Simulation summary

* GeSi7C8 (P3m1), +2% uniaxial strain along [0001]: GGA-PBEsol harmonic mean of the directional hole effective masses 0.596 m_e, E(ε) − E(0) 6.628 meV/atom, tension-positive uniaxial stress 10.05 GPa
* SrZrPd2Bi2 (R3m): AM05 (remark: doubtful: the gap is so narrow that the bands may be crossed or inverted) calculated smallest direct gap 0.100 eV
* cubic perovskite SrCoO3, spin-unpolarized: AM05 calculated band gap 0.00 eV
* NaSb3O9 (P6/mmm): GGA-PBEsol frequency of the lowest Γ-point optical mode (negative values denote imaginary frequencies) -45.41 cm⁻¹